orthorhombic strontium zinc oxide (SrZnO2) (Pna21, orthorhombic) / r2SCAN with spin–orbit coupling / valence spin splitting 4 meV / conduction spin splitting 0.00 meV
cubic HfFePtAl (F-43m, cubic) / r2SCAN / electrons per atom (filled shells, Hf 5d) 3.1 / band centre from the Fermi level (filled shells, Hf 5d) -3.12 eV / electrons per atom (filled shells, Fe 3d) 7.0 / band centre from the Fermi level (filled shells, Fe 3d) -1.48 eV / electrons per atom (filled shells, Pt 5d) 8.8 / band centre from the Fermi level (filled shells, Pt 5d) -4.55 eV